DFT results

crystal, case, functional, remark, result
interstitial Cl in an amorphous SiO2 stack with Mo(110) electrodes on both sides and 1.8 extra O per nm², "1.9 Å from the outermost electrode layer at interface 1, areal density 8.9×10¹³ cm⁻²", r²SCAN, one site in one model, "defect-induced gain in Bader electrons of the electrode -0.55; Cl–Mo bond length, the shortest bond of the Cl atom 2.45 Å; Bader charge of the Cl atom -0.60 e"
gas-phase DI channel e⁻ + TiHF3 → 2e⁻ + TiHF2⁺ + F, -, CCSD(T)//ωB97X-D3(BJ), not checked against measurements, thermodynamic threshold energy at 0 K 14.99 eV
abstraction InCl3(g) + SiCl3(g) → InCl2(g) + SiCl4(g), -, PW6B95-D3(BJ) on a saddle from the learned potential OrbMol-v2, not checked against measurements; DFT didn't confirm this saddle, saddle-point electronic energy relative to the reactant asymptote on the doublet potential energy surface -25.6 kJ/mol
gas-phase dissociative electron attachment e⁻ + Ti(C5Me5)(OMe)2 → Ti(C5Me5)(OMe)⁻ + OCH3, -, PBE0-D3(BJ)//ωB97X-D3(BJ), not checked against measurements; a ground state's spin is unsure, thermodynamic threshold energy at 0 K 4.25 eV
gas-phase reaction SiClI2⁻ → SiI2 + Cl⁻, -, ωB97M-V//ωB97X-D3(BJ), not checked against measurements, ΔE_diss(0 K) 2.56 eV
second TS in the aqueous Si-O bond-breaking reaction between HF and the Si(OH)3-OSi(OH)3 cluster model of SiO2, "3 further explicit waters, etchant at 1 mol/L, associative path; at this point: H transfer", ωB97M-V/SMD//B3LYP-D4, -, bond order (Wiberg) of the Si–O linkage to the departing fragment 0.42; IAO net charge q(Si) of the central atom 1.92 e; IAO charge q(O) of the leaving atom -0.92 e
Ir(CH2CHCH2)(CO)3* dissociation to Ir(CH2CCH2)(CO)3* + H* on Si-terminated IrSi(011) (cell axes ordered b < a < c), -, optB88-vdW//rev-vdW-DF2, the same calculation in rev-vdW-DF2 missed its lab check, transition-state energy relative to the adsorbed reactant 1.46 eV; apparent activation energy relative to the gas-phase reactant -1.36 eV
gas-phase dissociative ionization e⁻ + CF3OCF3 → CF3O⁺ (much stretched) + CF3 + 2 e⁻, parent molecule: bis(trifluoromethyl) ether, ωB97M-V//ωB97X-D3(BJ), DFT may falsely share the charge between the ion's pieces, thermodynamic threshold energy at 0 K 17.35 eV